DFT results

Calculations on a complex of a Mg atom occupying a Si lattice site and a H interstitial in β-silicon nitride (charge state 0, Cs symmetry) with r2SCAN yield a bond length H-N (at the defect) of 1.030 Å and a net spin moment of 1 μB.